Relaxed structures from a DFT study of Te on As's site at the perfect screw dislocation in GaAs (F-43m)

They can include metastable forms and reference structures, such as a clean host or a free molecule. Learned potentials proposed many of the starting structures, and made any amorphous part.

The defect in the dipole's cell (As287Ga288Te, net moment 1 μB), relaxed in r2SCAN:
576
Lattice="21.2493 -19.6576 2.0034 20.655 19.6576 -2.0062 0 0 16.0337" pbc="T T T"
Ga 30.108 10.242 -0.972
As 27.774 9.485 -0.755
Ga 13.839 6.892 -0.674
As 13.842 9.345 -0.743
As 25.459 6.208 -0.567
Ga 16.156 10.18 -0.595
Ga 23.124 10.265 -0.565
As 16.154 12.634 -0.558
Ga 25.431 13.561 -0.591
As 18.51 6.126 -0.502
Ga 20.819 6.969 -0.486
As 20.811 9.424 -0.527
As 23.115 12.721 -0.504
Ga 18.462 13.477 -0.471
Ga 18.537 3.675 -0.359
As 18.44 15.93 -0.323
Ga 20.738 16.785 -0.294
Ga 40.739 0.401 0.025
As 20.661 19.233 -0.025
Ga 5.791 0.483 0.115
Ga 29.965 0.612 0.093
As 25.691 -3.662 0.38
Ga 14.122 -2.953 0.384
As 5.688 2.923 0.387
Ga 35.98 3.605 0.433
Ga 28.002 -2.831 0.477
As 33.668 2.735 0.6
Ga 8.003 3.695 0.622
As 11.854 -3.879 0.695
As 8.01 6.161 0.735
As 30.409 -6.963 0.832
Ga 11.813 -6.294 0.774
Ga 31.294 6.964 0.902
As 10.337 9.4 0.985
As 31.294 9.42 0.981
As 9.461 -6.962 1.12
Ga 10.33 6.94 1.065
Ga 32.723 -6.171 1.18
As 32.718 -3.703 1.236
As 28.943 6.274 1.207
Ga 12.665 10.182 1.213
As 12.726 2.785 1.332
Ga 28.977 3.856 1.271
Ga 26.616 10.285 1.297
As 15.017 6.092 1.376
As 17.324 9.381 1.427
As 24.296 9.459 1.425
As 26.617 12.745 1.367
Ga 14.978 13.456 1.43
Ga 7.042 -2.766 1.529
Ga 15.029 3.635 1.522
As 21.989 6.162 1.528
Ga 17.33 6.926 1.477
Ga 24.3 7.004 1.454
Ga 19.636 10.22 1.477
As 19.625 12.674 1.528
Ga 21.934 13.517 1.524
As 4.741 -3.638 1.587
Ga 35.039 -2.926 1.572
As 26.663 2.973 1.561
As 10.711 -0.567 1.661
Ga 26.544 0.533 1.736
As 19.708 2.853 1.683
Ga 22.007 3.708 1.664
As 21.9 15.969 1.682
As 34.906 -0.487 1.905
Ga 12.944 0.37 1.919
As 17.499 -0.452 2.027
As 24.331 -0.393 1.976
Ga 2.282 0.438 2.007
Ga 19.788 0.407 1.974
Ga 37.223 0.367 1.999
As 6.959 -0.332 2.098
As 20.008 -16.808 2.296
Ga 22.309 -15.955 2.31
As 22.202 -3.688 2.293
Ga 17.569 -2.903 2.277
Ga 24.508 -2.84 2.322
As 22.283 -13.501 2.447
As 19.923 -6.987 2.444
Ga 22.233 -6.145 2.448
As 15.27 -3.751 2.405
As 37.163 2.808 2.39
Ga 4.533 3.73 2.409
Ga 17.625 -12.745 2.493
Ga 24.594 -12.666 2.519
As 17.62 -10.285 2.545
As 24.591 -10.209 2.549
Ga 19.933 -9.445 2.494
Ga 15.281 -6.204 2.541
As 15.31 -13.585 2.591
As 26.909 -6.915 2.607
As 29.278 -3.654 2.594
Ga 10.612 -2.913 2.614
Ga 30.334 0.67 2.574
Ga 26.904 -9.37 2.681
As 9.175 3.013 2.724
Ga 32.496 3.657 2.746
Ga 12.97 -9.473 2.76
As 12.971 -7.024 2.775
Ga 29.245 -6.12 2.776
As 32.485 6.116 2.834
Ga 30.114 10.247 3.041
Ga 9.076 0.609 3.07
As 11.523 6.109 3.138
As 33.915 -7.024 3.202
Ga 8.29 -6.098 3.191
Ga 31.595 -2.88 3.25
As 30.149 3.01 3.214
Ga 11.523 3.642 3.231
Ga 13.84 6.92 3.336
Ga 27.788 7.005 3.278
As 13.832 9.381 3.266
As 27.785 9.462 3.271
As 8.315 -3.628 3.364
Ga 16.151 10.195 3.413
Ga 23.12 10.258 3.444
As 16.143 12.65 3.448
Ga 25.426 13.552 3.41
As 18.502 6.115 3.505
As 25.469 6.19 3.453
Ga 20.812 6.961 3.522
As 20.807 9.416 3.48
As 23.113 12.712 3.501
Ga 18.453 13.488 3.538
As 36.214 -3.749 3.571
Ga 3.544 -2.832 3.65
As 16.216 2.811 3.586
Ga 25.479 3.736 3.576
Ga 38.515 -2.904 3.696
As 23.179 2.896 3.691
Ga 18.525 3.66 3.651
As 18.424 15.942 3.686
Ga 20.725 16.792 3.718
Te 27.97 -0.322 3.885
As 38.445 -0.454 3.954
As 3.387 -0.394 3.993
As 20.96 -0.423 3.999
Ga 33.846 0.32 4.048
Ga 16.259 0.373 3.969
Ga 40.738 0.4 4.006
Ga 23.233 0.452 3.966
As 20.637 19.241 3.995
As 31.617 -0.605 4.144
As 13.934 -0.483 4.07
Ga 5.654 0.44 4.077
As 23.48 -16.771 4.29
Ga 18.819 -16.003 4.331
As 18.738 -3.726 4.295
Ga 21.037 -2.873 4.267
Ga 18.762 -6.181 4.443
As 25.682 -3.663 4.404
Ga 14.077 -2.927 4.391
As 5.71 2.908 4.397
As 18.797 -13.546 4.476
As 25.762 -13.474 4.53
Ga 21.109 -12.703 4.46
As 21.101 -10.246 4.501
Ga 23.415 -9.41 4.537
As 16.454 -7.02 4.53
As 23.403 -6.952 4.479
Ga 28.036 -2.986 4.526
Ga 35.968 3.617 4.462
Ga 14.153 -12.757 4.643
Ga 16.459 -9.475 4.566
Ga 25.719 -6.125 4.571
As 33.667 2.756 4.644
Ga 28.075 -12.655 4.701
As 14.149 -10.307 4.714
As 28.078 -10.202 4.708
As 11.744 -3.663 4.68
Ga 7.997 3.834 4.682
Ga 11.759 -6.148 4.775
As 7.988 6.255 4.759
Ga 30.405 -9.42 4.937
As 30.416 -6.965 4.853
Ga 31.287 6.929 4.91
As 10.34 9.414 4.995
As 31.287 9.393 4.986
As 9.451 -6.947 5.138
Ga 10.334 6.957 5.071
Ga 32.762 -6.252 5.197
As 32.781 -3.833 5.247
As 28.968 6.128 5.23
Ga 12.665 10.193 5.248
Ga 26.605 10.289 5.298
As 12.719 2.734 5.369
Ga 28.985 3.649 5.363
As 15.011 6.074 5.378
As 17.322 9.377 5.429
As 24.292 9.452 5.431
As 26.6 12.741 5.375
Ga 7.061 -2.809 5.503
Ga 15.026 3.61 5.536
As 21.984 6.159 5.534
Ga 17.325 6.919 5.484
Ga 24.294 6.997 5.462
Ga 19.636 10.22 5.482
As 19.629 12.676 5.529
Ga 14.981 13.454 5.452
Ga 21.94 13.522 5.527
As 4.747 -3.653 5.586
Ga 35.058 -2.938 5.59
As 26.64 2.93 5.605
Ga 9.04 0.556 5.674
As 19.707 2.852 5.687
Ga 22.007 3.708 5.676
As 21.912 15.977 5.681
Ga 19.775 0.403 5.947
As 17.496 -0.462 5.97
As 35.089 -0.496 5.964
As 6.832 -0.389 6.027
As 24.391 -0.4 6.004
Ga 37.34 0.365 6.02
Ga 26.647 0.518 6.035
Ga 12.847 0.329 6.133
Ga 2.276 0.439 6.051
As 20.002 -16.81 6.299
Ga 22.305 -15.962 6.312
As 22.203 -3.689 6.308
Ga 17.559 -2.909 6.271
As 15.261 -3.762 6.385
Ga 24.509 -2.845 6.361
As 37.187 2.806 6.394
Ga 4.529 3.728 6.39
As 22.285 -13.507 6.453
Ga 17.624 -12.741 6.507
Ga 24.596 -12.667 6.529
Ga 19.933 -9.443 6.507
As 19.923 -6.986 6.459
Ga 15.276 -6.216 6.535
Ga 22.234 -6.146 6.463
As 15.312 -13.578 6.614
As 17.621 -10.282 6.559
As 24.588 -10.212 6.557
As 26.904 -6.934 6.615
As 29.261 -3.674 6.648
Ga 12.96 -9.486 6.735
Ga 26.908 -9.392 6.685
As 12.958 -7.03 6.721
As 9.17 2.869 6.655
Ga 29.233 -6.133 6.798
Ga 10.609 -3.015 6.826
Ga 32.437 3.616 6.792
As 32.461 6.09 6.854
Ga 30.107 10.232 7.044
As 10.694 -0.59 7.084
As 31.673 -0.522 7.07
As 11.508 6.102 7.139
Ga 8.268 -6.107 7.21
Ga 31.607 -2.934 7.174
Ga 11.479 3.64 7.205
Ga 27.78 7.009 7.241
As 33.913 -7.012 7.259
Ga 13.838 6.892 7.339
As 13.843 9.345 7.267
As 27.778 9.459 7.256
As 8.272 -3.651 7.403
As 30.13 2.835 7.361
Ga 16.156 10.18 7.42
Ga 23.123 10.265 7.448
Ga 25.43 13.562 7.422
As 18.509 6.125 7.512
As 25.465 6.19 7.457
Ga 20.818 6.968 7.53
As 20.81 9.423 7.487
As 16.155 12.635 7.455
As 23.115 12.721 7.509
Ga 18.463 13.478 7.544
As 36.212 -3.753 7.601
Ga 3.56 -2.823 7.649
As 16.239 2.816 7.6
Ga 25.476 3.74 7.619
Ga 38.511 -2.905 7.72
As 23.172 2.888 7.699
Ga 18.535 3.673 7.657
As 18.441 15.931 7.69
Ga 20.739 16.787 7.721
As 38.447 -0.457 8.014
As 3.486 -0.38 8.004
As 20.914 -0.422 7.998
As 27.809 -0.392 8.022
Ga 33.787 0.309 7.963
Ga 16.423 0.38 7.969
Ga 23.201 0.438 7.963
Ga 40.728 0.402 8.039
As 20.662 19.235 7.985
As 14.184 -0.506 8.056
Ga 5.789 0.483 8.13
As 23.473 -16.768 8.301
Ga 18.829 -15.994 8.34
As 18.718 -3.723 8.301
Ga 21.018 -2.872 8.272
As 25.692 -3.668 8.418
Ga 14.12 -2.955 8.399
As 5.688 2.922 8.403
As 18.806 -13.541 8.484
As 25.764 -13.474 8.542
Ga 21.115 -12.7 8.465
As 21.106 -10.245 8.509
Ga 23.418 -9.408 8.547
As 16.437 -7.017 8.54
As 23.407 -6.953 8.489
Ga 18.748 -6.179 8.451
Ga 28.001 -2.822 8.511
Ga 30.028 0.53 8.453
Ga 35.982 3.613 8.456
Ga 16.444 -9.475 8.576
Ga 25.722 -6.123 8.579
As 33.683 2.741 8.643
Ga 8.003 3.694 8.638
Ga 14.129 -12.754 8.656
Ga 28.071 -12.634 8.746
As 14.123 -10.288 8.723
As 28.078 -10.185 8.735
As 11.852 -3.883 8.71
Ga 11.81 -6.298 8.79
As 8.01 6.16 8.752
As 30.414 -6.955 8.868
Ga 31.289 6.954 8.919
Ga 30.412 -9.417 8.954
As 10.339 9.396 9.004
As 31.291 9.413 8.998
As 9.459 -6.97 9.136
Ga 10.33 6.936 9.082
Ga 32.727 -6.151 9.22
As 28.94 6.258 9.232
Ga 12.671 10.168 9.229
As 32.717 -3.676 9.303
As 12.726 2.783 9.347
Ga 28.955 3.836 9.307
Ga 26.615 10.284 9.301
As 15.018 6.089 9.389
As 17.325 9.378 9.441
As 24.295 9.461 9.437
As 26.616 12.745 9.376
Ga 7.041 -2.766 9.544
Ga 15.029 3.633 9.536
As 21.988 6.16 9.542
Ga 17.331 6.924 9.492
Ga 24.298 7.007 9.467
Ga 19.637 10.219 9.492
As 19.628 12.673 9.542
Ga 14.988 13.444 9.45
Ga 21.935 13.518 9.538
As 4.74 -3.637 9.6
Ga 35.043 -2.928 9.61
As 26.663 2.91 9.604
As 10.711 -0.568 9.677
As 19.704 2.853 9.698
Ga 22.004 3.705 9.684
As 21.902 15.97 9.696
Ga 12.944 0.369 9.934
Ga 26.597 0.441 9.942
As 17.491 -0.454 10.042
As 34.946 -0.485 9.967
As 24.33 -0.397 10.009
Ga 2.284 0.44 10.021
Ga 19.778 0.406 9.991
Ga 37.25 0.376 10.038
As 6.959 -0.332 10.113
As 20.007 -16.806 10.31
Ga 22.309 -15.953 10.325
As 22.19 -3.694 10.31
Ga 17.565 -2.904 10.293
As 15.266 -3.753 10.421
Ga 24.489 -2.837 10.352
As 37.18 2.818 10.407
Ga 4.534 3.73 10.425
As 22.284 -13.499 10.463
Ga 17.626 -12.742 10.511
Ga 24.595 -12.663 10.536
Ga 19.932 -9.445 10.511
As 19.92 -6.989 10.462
Ga 22.229 -6.147 10.466
As 15.313 -13.58 10.611
As 17.62 -10.284 10.562
As 24.593 -10.205 10.567
As 26.911 -6.907 10.628
Ga 15.278 -6.206 10.557
As 29.269 -3.623 10.636
Ga 10.611 -2.914 10.63
Ga 26.907 -9.364 10.699
As 9.175 3.011 10.74
Ga 12.966 -9.477 10.777
As 12.968 -7.027 10.791
Ga 29.242 -6.096 10.805
Ga 32.487 3.651 10.759
As 32.478 6.114 10.856
Ga 29.994 0.641 10.996
Ga 9.076 0.607 11.085
Ga 30.113 10.253 11.054
As 33.928 -7.042 11.217
Ga 8.289 -6.098 11.204
Ga 11.524 3.638 11.248
As 11.525 6.103 11.154
As 30.129 3.047 11.281
Ga 27.773 7.032 11.28
As 13.838 9.368 11.281
As 27.78 9.482 11.281
As 8.315 -3.628 11.379
Ga 31.582 -2.907 11.351
Ga 13.844 6.911 11.352
Ga 16.156 10.186 11.43
Ga 25.427 13.552 11.422
As 18.501 6.115 11.521
As 25.463 6.198 11.463
Ga 20.812 6.961 11.536
As 20.807 9.416 11.495
Ga 23.119 10.261 11.456
As 16.152 12.64 11.466
As 23.113 12.714 11.515
As 36.233 -3.761 11.59
As 16.214 2.812 11.602
Ga 25.478 3.744 11.58
Ga 18.461 13.482 11.555
Ga 38.53 -2.907 11.716
Ga 3.546 -2.831 11.664
As 23.176 2.894 11.705
Ga 18.523 3.66 11.667
As 18.435 15.936 11.704
Ga 20.734 16.791 11.736
As 27.89 -0.331 11.925
As 38.477 -0.455 11.977
As 3.388 -0.393 12.007
As 20.944 -0.423 12.015
Ga 16.256 0.374 11.985
Ga 23.214 0.446 11.983
Ga 40.763 0.403 12.026
As 20.649 19.239 12.016
As 13.932 -0.482 12.087
Ga 5.654 0.44 12.092
Ga 33.917 0.37 12.078
As 23.481 -16.77 12.305
Ga 18.832 -15.997 12.348
As 18.732 -3.727 12.312
Ga 21.028 -2.872 12.282
As 31.676 -0.564 12.31
As 25.691 -3.639 12.412
Ga 14.077 -2.926 12.407
As 5.709 2.907 12.413
As 18.804 -13.54 12.493
As 25.762 -13.474 12.547
Ga 21.115 -12.697 12.477
As 21.105 -10.24 12.517
As 16.452 -7.021 12.547
As 23.41 -6.943 12.495
Ga 18.759 -6.181 12.46
Ga 27.994 -2.77 12.476
Ga 35.994 3.635 12.473
Ga 16.458 -9.475 12.583
Ga 23.419 -9.401 12.554
Ga 25.724 -6.1 12.585
Ga 14.149 -12.758 12.66
Ga 28.075 -12.656 12.718
As 14.146 -10.306 12.731
As 28.077 -10.204 12.725
As 11.744 -3.661 12.697
As 33.69 2.789 12.656
Ga 7.997 3.832 12.698
Ga 11.759 -6.145 12.791
As 7.988 6.253 12.775
As 30.414 -6.969 12.869
Ga 31.285 6.952 12.921
Ga 30.404 -9.425 12.954
As 10.342 9.406 13.008
As 31.289 9.411 13.002
Ga 10.334 6.95 13.086
As 9.451 -6.942 13.153
Ga 32.768 -6.298 13.21
As 28.951 6.208 13.247
As 32.81 -3.881 13.275
Ga 28.937 3.758 13.338
Ga 12.671 10.173 13.263
Ga 26.602 10.3 13.313
As 12.72 2.734 13.387
As 15.012 6.073 13.398
As 17.325 9.375 13.449
As 24.289 9.461 13.446
As 26.6 12.749 13.391
Ga 7.061 -2.808 13.518
As 21.983 6.163 13.55
Ga 17.327 6.917 13.502
Ga 24.29 7.008 13.47
Ga 19.638 10.218 13.5
As 19.632 12.674 13.549
Ga 14.987 13.443 13.467
Ga 21.943 13.521 13.546
As 4.748 -3.653 13.6
Ga 35.081 -2.958 13.606
As 26.634 2.94 13.599
Ga 15.027 3.61 13.555
Ga 9.04 0.556 13.691
As 19.704 2.854 13.703
Ga 22.005 3.711 13.684
As 21.915 15.976 13.701
Ga 26.695 0.495 13.863
As 17.49 -0.46 13.989
As 35.144 -0.508 13.959
As 6.832 -0.388 14.043
As 24.405 -0.376 14.003
Ga 19.768 0.405 13.963
Ga 37.387 0.375 14.038
Ga 2.285 0.439 14.069
Ga 12.849 0.33 14.151
As 20.012 -16.808 14.316
Ga 22.312 -15.96 14.33
As 22.203 -3.683 14.322
Ga 17.559 -2.907 14.289
As 15.261 -3.759 14.403
Ga 24.502 -2.82 14.354
As 37.199 2.81 14.408
Ga 4.531 3.728 14.408
As 22.288 -13.504 14.47
Ga 17.633 -12.733 14.522
Ga 24.598 -12.664 14.545
Ga 19.937 -9.438 14.523
As 19.926 -6.981 14.475
Ga 22.237 -6.139 14.476
As 15.319 -13.565 14.629
As 17.624 -10.276 14.575
As 24.589 -10.21 14.573
As 26.9 -6.932 14.626
Ga 15.277 -6.212 14.553
As 29.223 -3.658 14.611
Ga 26.907 -9.39 14.7
As 12.96 -7.023 14.738
As 9.17 2.869 14.672
Ga 12.963 -9.477 14.751
Ga 29.222 -6.119 14.8
Ga 10.61 -3.013 14.844
Ga 32.454 3.65 14.783
As 31.665 -0.594 14.873
As 32.464 6.114 14.863
As 10.695 -0.589 15.102
Ga 8.269 -6.103 15.226
Ga 31.567 -3.022 15.157
Ga 11.479 3.64 15.223
As 11.508 6.101 15.157
As 33.923 -7.038 15.271
As 30.117 2.934 15.293
Ga 27.768 7.044 15.264
As 8.273 -3.647 15.42
As 36.225 -3.764 15.617
As 16.24 2.818 15.62
Ga 25.467 3.761 15.596
Ga 38.522 -2.91 15.734
Ga 3.563 -2.825 15.668
As 23.17 2.897 15.71
As 27.775 -0.404 15.926
Ga 33.812 0.323 15.883
As 38.462 -0.463 16.034
As 3.489 -0.382 16.025
As 20.916 -0.418 16.01
Ga 16.424 0.383 15.99
Ga 23.201 0.446 15.954
As 14.185 -0.503 16.075
As 23.475 -16.768 16.32
As 18.722 -3.719 16.319
Ga 21.023 -2.867 16.287
Ga 18.841 -15.99 16.357
As 18.81 -13.538 16.5
Ga 21.119 -12.698 16.482
As 21.108 -10.243 16.525
As 23.409 -6.95 16.503
Ga 18.752 -6.175 16.467
As 25.764 -13.474 16.558
Ga 16.449 -9.47 16.593
Ga 23.42 -9.406 16.563
As 16.441 -7.013 16.557
Ga 25.724 -6.12 16.592
Ga 14.136 -12.742 16.671
As 14.127 -10.28 16.739
As 28.076 -10.188 16.749
Ga 28.071 -12.636 16.761
Ga 30.411 -9.423 16.963
